Computed values

Ga3ScN4 in #6 was studied in DFT (r2SCAN), where its mean distance between the gallium site and the 4 closest atoms equals 1.968 Å.